reaction Al(CH3CH(CH2)CH3)* + H* → Al* + CH3CH(CH3)CH3* on Al/Cu-terminated θ-CuAl2(101) / rev-vdW-DF2 / stretched Al-C bond length in the TS geometry (bond breaking) 2.19 angstrom / carbon-hydrogen distance in the activated complex (bond being formed) 1.56 angstrom / ν$_{imag}$ of the transition state (magnitude, slab frozen) 1301 1/cm / net QTAIM charge on the adsorbate in the transition state 0.08 e / zero-point energy correction to the forward activation energy -0.04 eV